First-principles data

With HISS, we obtain for Al_Zn point defect close to the interface of amorphous HfO2 on amorphous InGaZn4O7 (2.3 Å deep in a-InGaZn4O7, measured from interface 1) (remark: one site in one model; shallow levels aren't counted) a stable charge across the gap of amorphous InGaZn4O7 of 1 e.
Calculations on interstitial hydrogen near the interface between amorphous Al2O3 and the underlying amorphous InGaZn4O7 (depth of 1.5 Å in amorphous Al2O3 from interface 2, 1 O neighbor(s) in charge state +1, 2 Al neighbor(s) in charge state -1) with TASK (remark: one site in one model; shallow levels aren't counted; its depth differs with its charge) yield a stable charge across the gap of amorphous InGaZn4O7 of 1 e.